First-principles data

[r²SCAN] Ba2Au3In4Sn [P-4m2]: absorption of a small sphere in water (400 to 700 nm) = 19 μm²/μm³, absorption of a small sphere in water (700 to 1350 nm) = 5.7 μm²/μm³
[r²SCAN] NiAs-type IrSb: absorption of a small sphere in water (400 to 700 nm) = 22 μm²/μm³, absorption of a small sphere in water (700 to 1350 nm) = 6.6 μm²/μm³
[r²SCAN] Y4Pd3Cu [Pmm2]: absorption of a small sphere in water (400 to 700 nm) = 24 μm²/μm³, absorption of a small sphere in water (700 to 1350 nm) = 6.9 μm²/μm³
[r²SCAN] La2ScAl3 [R-3m]: absorption of a small sphere in water (400 to 700 nm) = 15 μm²/μm³, absorption of a small sphere in water (700 to 1350 nm) = 4.0 μm²/μm³
[r²SCAN] Mg2Cu2Zn [C2/c]: absorption of a small sphere in water (400 to 700 nm) = 13 μm²/μm³, absorption of a small sphere in water (700 to 1350 nm) = 2.3 μm²/μm³
[r²SCAN] delta′-NbN: absorption of a small sphere in water (400 to 700 nm) = 6.7 μm²/μm³, absorption of a small sphere in water (700 to 1350 nm) = 2.8 μm²/μm³
[r²SCAN] AcCmN2 [R-3m]: absorption of a small sphere in water (400 to 700 nm) = 11 μm²/μm³, absorption of a small sphere in water (700 to 1350 nm) = 5.9 μm²/μm³
[r²SCAN] Ta6NiGa2 [P-62m]: absorption of a small sphere in water (400 to 700 nm) = 12 μm²/μm³, absorption of a small sphere in water (700 to 1350 nm) = 3.9 μm²/μm³